Simulation summary

crystal  symmetry  system  method  remark  result
S5Se3Sn3W  Cm, #8  neutral sulfur monovacancy (site 3 of 3), 24-site supercell, all Δμ = 0 relative to the elemental phases  DFT (PBEsol)  -  ΔE_f -0.22 eV
BaK2S4Th  P2/m, #10  niobium incorporated on the thorium sublattice, 1 of 4 replaced  MACE-MPA-0 (machine-learned potential)  -  substitutional energy 4.38 eV
(010)-oriented beta-CO2Rb surface  -  22.6 Å thick film  r2SCAN meta-GGA  -  surface formation energy 1.48 J m-2
ordered Ta1.5Nb0.5TiC3  P3m1, #156  neutral carbon monovacancy (site 2 of 6), 48-site supercell, all Δμ = 0 relative to the elemental phases  r2SCAN meta-GGA  -  ΔE_f 0.82 eV
Cu5Pt2Zn  Pbam, #55  neutral zinc antisite on the platinum site, 32-site supercell, all Δμ = 0 relative to the elemental phases  HSE06 hybrid DFT  doubtful: it includes the strain energy of another functional's geometry  ΔE_f 0.86 eV
wurtz-stannite Ag2CdS4Si  -  arsenic incorporated on the cadmium sublattice, 1 of 4 replaced  DFT-LDA  -  net spin magnetisation per cell 1 μB; largest local spin magnetic moment μ_spin 0.550 μB
(101)-oriented Cu4MoPt5 surface  P4/mmm, #123  10.9 Å thick film  optPBE-vdW  doubtful: it includes the strain energy of another functional's geometry  surface formation energy 1.95 J m-2
(0001)-oriented Nb4Rh surface  R-3m, #166  13.8 Å thick film  HSE06 hybrid DFT  doubtful: it includes the strain energy of another functional's geometry  surface formation energy 3.39 J m-2
AsIPb2  R3m, #160  neutral interstitial hydrogen, 28-site supercell, all Δμ = 0 relative to the elemental phases  HSE06 hybrid DFT  doubtful: it includes the strain energy of another functional's geometry  ΔE_f 0.75 eV
AgAu2Ca4Pd  R-3m, #166  neutral gold monovacancy, 32-site supercell, all Δμ = 0 relative to the elemental phases  r2SCAN meta-GGA  -  ΔE_f 1.65 eV
GaSiTe4  I-4  I substituting for Te, 1 in 20  r2SCAN meta-GGA  -  electronic DOS in a window of about ±0.4 eV centered on the Fermi energy 0.597 states/eV per atom
Ca2Ge3Pd6  P-62m, #189  -  r2SCAN meta-GGA  -  volume per atom 18.4 Å3/atom
Cd6S5Se  C2, #5  neutral sulfur monovacancy (site 2 of 3), 36-site supercell, all Δμ = 0 relative to the elemental phases  SG4  doubtful: it includes the strain energy of another functional's geometry  ΔE_f 2.69 eV
NbPtS4  P-3m1, #164  bromine incorporated on the sulfur sublattice (next to 3 Nb), 1 of 16 replaced  r²SCAN+D3(BJ)  -  cell parameter a 3.500 Å; cell parameter along the c axis 11.13 Å; average nearest-neighbor distance at the 3-coordinate dopant site 2.783 Å; relative change in volume per atom 1.963 %
AlCu6Zn  P-6m2, #187  neutral zinc antisite on the copper site (site 2 of 2), cell size N_atoms = 24  DFT (PBEsol)  -  electronic DOS in a window of about ±0.4 eV centered on the Fermi energy 0.298 states/eV per atom
BiCu3S4  I-42m, #121  cobalt incorporated on the copper sublattice (site 1 of 2), x_Co = 16.7%  r²SCAN+rVV10  -  electronic DOS in a window of about ±0.4 eV centered on the Fermi energy 0.528 states/eV per atom
(110)-oriented BiCaIO2 surface  Cmcm, #63  10.5 Å thick film  r2SCAN meta-GGA  -  IP 5.55 eV
LiN4NbSc2  Fmm2, #42  phosphorus incorporated on the nitrogen sublattice (next to 1 Li, 1 Nb and 4 Sc), 1 of 16 replaced  MACE-MPA-0 (machine-learned potential)  -  substitutional energy 3.04 eV
Cd5S3Se2  Immm  Cl substituting for S (site 1 of 2), 1 in 9  r2SCAN meta-GGA  -  cell parameter a 3.937 Å; b-axis length 5.562 Å; cell parameter along the c axis 19.70 Å; average nearest-neighbor distance at the 6-coordinate dopant site 2.890 Å; relative change in volume per atom 1.050 %
Al2CuMo  P4/mmm, #123  neutral molybdenum antisite on the copper site, 32-site supercell, all Δμ = 0 relative to the elemental phases  r2SCAN meta-GGA  -  ΔE_f 1.54 eV
ordered GaP0.25As0.5Sb0.25  P-4m2, #115  nitrogen incorporated on the arsenic sublattice, 1 of 8 replaced  DFT (PBEsol)  -  substitutional energy 0.98 eV
iron monoaluminide (FeAl)  Imma, #74  (010) surface, 8.0 Å thick film  r²SCAN+rVV10  -  net magnetization 1.22 Bohr magnetons per atom
C3Nb2Zr2  R3m, #160  neutral carbon monovacancy (site 3 of 3), cell size N_atoms = 28  vdW-DF3-opt1  -  electronic DOS in a window of about ±0.4 eV centered on the Fermi energy 0.512 states/eV per atom
BaBr6Ca2  P-31m, #162  neutral barium antisite on the calcium site, 27-site supercell, all Δμ = 0 relative to the elemental phases  r²SCAN+D3(BJ)-ATM  -  ΔE_f -0.12 eV